Computed values

crystal	system	method	remark	energy of the segregated solute minus that of the solute on a substitutional site in bulk Rh [eV]
Rh Σ5 (001) twist GB (fcc) with Ag	solute on the most highly compressed Rh site, 0.72 nm² of boundary per solute atom	DFT (r2SCAN)	this method missed its lab check	-0.01